DFT results

single-layer CuGaP2S6 with the CuInP2S6 structure, polarization up, relaxed from polar initial positions by r2SCAN+rVV10 (remark: not checked against measurements; another form is lower than the polar one) → minimum bond length d(Ga–S) for Ga in 6-fold coordination 2.41 Å, longest Ga–S bond distance at the 6-coordinate Ga site 2.62 Å, d_Cu–S for Cu with CN = 3 2.20 Å